Within RPBE, Zr at the Σ11 (332) symmetric tilt grain boundary about [1-10] in bcc Mo (solute concentration at the boundary of 1 atom/0.93 nm²) (remark: only its sign in r2SCAN was checked against measurements) is found to have a Rice-Wang change in work of separation per solute atom, solute at its most stable site on either fracture surface (negative if embrittling) of -0.35 eV.
Within PBEsol, Ru at the Σ5 (210)[001] symmetric tilt grain boundary in fcc Cu (one solute atom per 0.86 nm²) (remark: only its sign in r2SCAN was checked against measurements) is found to have a Rice-Wang strengthening energy per solute atom (positive = strengthening, negative = embrittling), solute left at its as-cleaved site of 1.19 eV.